At the PBEsol ΔSCF on r²SCAN+rVV10 geometries level, an N atom (in NH2; bonded to 2 H, and to Ge of the surface) of the adsorbed product of the step NH3 → NH2* + H* (NH3 dissociates at a bond to H) on bare Ge(100), with buckled dimers (p(2×2)) (coverage 0.78 per nm²) (remark: the product may have lower forms) shows a N 1s core-level binding energy (CLBE, from the surface's pre-adsorption vacuum level, aligned to one measured peak) of 402.57 eV.